We ran RPBE on P solute at the fcc Ir Σ7 (321)[-111] STGB (segregant areal density 1.21 nm^-2) (remark: the same calculation in r2SCAN missed its lab check) and found that its segregation energy at the most stable site, relative to the most stable site in bulk Ir (negative = bound) is -1.82 eV.
When Mg migration along the Ti-terminated Ir(111)/TiN(111) coincidence interface (16:13 supercell match, relative rotation 13.9°, with the strain (0.8% and 0.8%) applied to TiN) is calculated with PBEsol (remark: the same calculation in r2SCAN missed its lab check; an idealized interface; metastable, as the host can rebuild around the defect), the energy change on segregation from the lowest-energy site in bulk Ir (negative if energetically favourable) is -0.14 eV.